First-principles data

Formula & Space group & Case & Functional & Remark & Result \\
\hline
Mo$_2$TiWTe$_8$ & Cm & +1.5% (100) biaxial strain, out-of-plane dimension fixed & rev-vdW-DF2 & doubtful & elastic strain energy 4.588 meV/atom \\
BaSr2Nb3O9 & P4/mmm & -2.25% biaxial strain in the (001) plane, other dimensions held & PET-MAD-S 1.6 (machine-learned potential) & - & elastic strain energy 19.79 meV/atom; avg. in-plane stress (+ = tension) -11.26 GPa \\
In$_4$S$_2$SeTe & P3m1 & +3% biaxial strain in the (0001) plane, other dimensions held & MACE-MPA-0+D3(BJ) (machine-learned potential) & - & elastic strain energy 12.85 meV/atom; avg. in-plane stress (+ = tension) 2.125 GPa \\
Al$_3$YLa$_2$O$_9$ & Cmmm & +3% (001) biaxial strain, out-of-plane dimension fixed & PBE & - & elastic strain energy 24.80 meV/atom; avg. in-plane stress (+ = tension) 11.74 GPa \\
AlGa$_3$In$_2$Sb$_6$ & P3m1 & sheared by +4.5% between the [1$\bar{1}$00] and [11$\bar{2}$0] axes & PBE+D3(BJ) & - & elastic strain energy 5.026 meV/atom; shear stress σ$_s$ 1.198 GPa \\
Ru$_4$NbTa$_3$ & I4/mmm & +3.6% strain along the [001] axis, no transverse cell relaxation & MACE-MPA-0 (machine-learned potential) & - & elastic strain energy 24.59 meV/atom; σ (uniaxial, tension positive) 12.98 GPa \\
epsilon-tungsten semicarbide & - & (0001) biaxial strain, ε = -1.5% & PET-OMAD-S (machine-learned potential) & - & elastic strain energy 5.703 meV/atom; avg. in-plane stress (+ = tension) -4.910 GPa \\
CrTi2VC4 & C2/m & +0.8% biaxial strain in the (100) plane & MACE-MPA-0 (machine-learned potential) & - & elastic strain energy 1.987 meV/atom; avg. in-plane stress (+ = tension) 4.297 GPa \\
MoWTa$_2$Si$_8$ & Cmm2 & (100) biaxial strain, ε = -2% & MACE-MPA-0 (machine-learned potential) & - & elastic strain energy 22.35 meV/atom; avg. in-plane stress (+ = tension) -13.36 GPa \\
ZnCd$_2$Te$_3$ & I$\bar{4}$m2 & (001) biaxial strain, ε = -3% & MACE-MPA-0 (machine-learned potential) & - & elastic strain energy 7.753 meV/atom; avg. in-plane stress (+ = tension) -1.242 GPa \\
rhombohedral CsGeCl3 & R3m & -0.75% uniaxial strain along [1-100] & PBE & - & elastic strain energy 0.113 meV/atom; σ (uniaxial, tension positive) -0.098 GPa \\
2H-tungsten telluride & - & (0001) biaxial strain, ε = +0.75% & rev-vdW-DF2 & - & elastic strain energy 1.262 meV/atom; avg. in-plane stress (+ = tension) 1.101 GPa \\
Cu$_2$AgNi & R3m & ε_[0001] = +2%, uniaxial & MACE-MPA-0 (machine-learned potential) & - & elastic strain energy 2.684 meV/atom; σ (uniaxial, tension positive) 3.180 GPa \\
InAg$_2$Mg & Fm$\bar{3}$m & ε_[111] = -1.5%, uniaxial & PBEsol & - & elastic strain energy 2.006 meV/atom; σ (uniaxial, tension positive) -2.257 GPa \\
Al$_9$Nb$_2$TaTi$_4$ & Pmmm & +3% (010) biaxial strain, out-of-plane dimension fixed & PET-OMat-S (machine-learned potential) & - & elastic strain energy 24.15 meV/atom; avg. in-plane stress (+ = tension) 7.539 GPa \\
β′-ZnAg & Pm$\bar{3}$m & (001) biaxial strain, ε = -2% & r2SCAN & doubtful & elastic strain energy 4.602 meV/atom \\
NiCdSe$_2$ & R3m & (0001) biaxial strain, ε = +1.6% & PET-OMat-S (machine-learned potential) & - & elastic strain energy 3.129 meV/atom; avg. in-plane stress (+ = tension) 1.307 GPa \\
YInGa4N6 & Cm & +3.6% biaxial strain in the (010) plane, other dimensions held & PBE & - & elastic strain energy 33.09 meV/atom; avg. in-plane stress (+ = tension) 10.41 GPa \\
Ni$_3$PdGe$_2$Si$_2$ & Pm & (001) biaxial strain, ε = +2% & PET-MAD-S 1.6 (machine-learned potential) & - & elastic strain energy 6.567 meV/atom; avg. in-plane stress (+ = tension) 3.882 GPa \\
CuNi$_6$Co & P4/mmm & ε_[001] = -1.6%, uniaxial & MACE-MPA-0 (machine-learned potential) & - & elastic strain energy 1.333 meV/atom; σ (uniaxial, tension positive) -2.359 GPa \\
AgInTe2 & P-4m2 & +1.2% shear strain between [001] and [110] & PBE & - & elastic strain energy 0.158 meV/atom; shear stress σ$_s$ 0.228 GPa \\
B$_6$N$_5$P & Cm & (010) biaxial strain, ε = +1% & r2SCAN & - & elastic strain energy 3.515 meV/atom; avg. in-plane stress (+ = tension) 8.089 GPa \\
Ni4ZnO5 & Immm & -2.25% biaxial strain in the (001) plane, other dimensions held & rigid-ion Morse (force field) & - & elastic strain energy 14.45 meV/atom; avg. in-plane stress (+ = tension) -11.92 GPa \\
BN (boron nitride) & - & sheet, uniaxially strained by -1.2% along a shortest lattice vector & Tersoff (force field) & - & elastic strain energy 3.059 meV/atom; 2D uniaxial stress σ (positive in tension) -3.022 N/m \\